## V₂PdCu intermetallic in P4/mmm
AM05 results
volume: 12.8 A^3/atom

## ScLuZr6 in P-6m2
r²SCAN results
electronic density of states near the Fermi level (within about 0.2 eV): 0.750 states/eV per atom

## Mg₆Te₅Se in C2/m
BLYP results
remark: doubtful: it includes the strain energy of another functional's geometry
formation energy: -0.92 eV atom⁻¹

## ordered MgSi₀.₅Ge₀.₅O₃ in P1, +0.75% [001] uniaxial strain
rigid-ion Morse (force field) results
remark: doubtful: it relaxed to a cell whose proportions differ from the given one's by over 8%
volume: 10.5 A^3/atom